Calculated properties

SrMnTeO6 [P312], (10-12) surface by DFT-r2SCAN (remark: may be polar) -> surface energy 1.10 J/m²